DFT results

Q: What does rev-vdW-DF2 give for C2H2 adsorbed on the Ir(111) surface precovered with 23.3 × 10^14 B atoms/cm² (1.03 nm² surface supercell) (remark: the surface itself rearranges; the layer rearranges into a higher form than its reference, and a lower one may exist; the search may have missed a lower arrangement of the layer)?
A: The shortest bond from adsorbate C to surface B is 1.52 Å, the C-H bond length within the adsorbate is 1.09 Å and the C-C bond length within the adsorbate is 1.55 Å.